Computed values

## α-cristobalite SiO2(101) with 4.9 single silanols per nm², band of the antisymmetric N-H stretch of weakly hydrogen-bonded NH2 bonded to N (one mode per cell) at the reacting site after the step O-MoCl4* + N2H4 → O-MoCl3(NHNH2)* + HCl (earlier: MoCl5 binds at O-H and loses Cl as HCl), 1.6 nm² cell
r2SCAN+rVV10 results
remark: such values missed their lab check in r2SCAN+rVV10; the product may have lower forms
harmonic frequency: 3591 cm⁻¹
harmonic wavenumber ν̃ of the deuterated analogue (D instead of H): 2665 cm⁻¹